Y2CrAuC in P4/mmm by DFT (r2SCAN) => CIE L* 71, CIELAB a* (+ red, − green) 5, b* 0.00, CIE 1976 a,b chroma 5
AgSc2InTe4 in Cmcm by r²SCAN+rVV10 => CIE L* 73, CIELAB a* (+ red, − green) 1, b* 2, CIE 1976 a,b chroma 2
SrCrCuAs2 (strontium chromium copper arsenide) in I-4m2 by DFT (r2SCAN) => CIE L* 63, CIELAB a* (+ red, − green) 0.00, b* -4, CIE 1976 a,b chroma 4
AlGe (aluminum germanide) in Imm2 by DFT (r2SCAN) => CIE L* 73, CIELAB a* (+ red, − green) 7, b* 0.00, CIE 1976 a,b chroma 7
Sr2Mg3InSn4 in P-4m2 by DFT (r2SCAN) => CIE L* 78, CIELAB a* (+ red, − green) 2, b* -8, CIE 1976 a,b chroma 8
antiperovskite Ni3ZnN by DFT (r2SCAN) => CIE L* 68, CIELAB a* (+ red, − green) 6, b* 9, CIE 1976 a,b chroma 11
Pd-Pt-Al compound Pd5PtAl2 in Pbam by DFT (r2SCAN) => CIE L* 84, CIELAB a* (+ red, − green) -4, b* 4, CIE 1976 a,b chroma 5
MgMnB4 (magnesium manganese boride) in Cmmm by DFT (r2SCAN) => CIE L* 75, CIELAB a* (+ red, − green) -4, b* 4, CIE 1976 a,b chroma 6
Hf-Zr-Pd compound Hf2ZrPd9 in P4/mmm by DFT (r2SCAN) => CIE L* 82, CIELAB a* (+ red, − green) -2, b* -4, CIE 1976 a,b chroma 4
Ca2LaGe4 in Immm by DFT (r2SCAN) => CIE L* 68, CIELAB a* (+ red, − green) -4, b* -7, CIE 1976 a,b chroma 8
Li3Pt2Ge2 in R-3m by DFT (r2SCAN) => CIE L* 81, CIELAB a* (+ red, − green) -2, b* 10, CIE 1976 a,b chroma 10
LuAsSe in Pnma by DFT (r2SCAN) => CIE L* 74, CIELAB a* (+ red, − green) -3, b* 16, CIE 1976 a,b chroma 16